MACE-MPA-0 (machine-learned potential) run on YAl3P3N (Cm, #8) finished: shear modulus (Hill average) = 24.22 GPa, Young's modulus (Hill average) = 66.26 GPa, highest zone-centre vibration of the computed cell = 583.6 cm⁻¹, energy of mixing from YAl3N4 and YAl3P4 in the Cm structure = -67.66 meV/atom, Poisson's ratio (Hill average) = 0.368, longitudinal speed of sound in a polycrystal = 6.322 km/s
GGA-PBE run on In2NAs (R3m), neutral In vacancy (3-fold site), under -2% of biaxial strain in the (0001) plane (on the ordered crystal's own axes), 28-atom cell finished: density of states within about 0.4 eV of the Fermi level = 0.230 states/eV per atom
GGA-PBEsol run on HfZrO4 (Cmmm), neutral Zr vacancy, 24-atom cell (remark: doubtful: the moment doesn't fit the electron count, so bands are partly filled on this k-mesh) finished: net spin moment of the cell = 2.333 μB, largest spin moment on one atom = 0.270 μB
rev-vdW-DF2 run on Ti3AlN4 (P3m1, #156), (11-20) face, d_slab = 6.4 Å finished: work function = 3.64 eV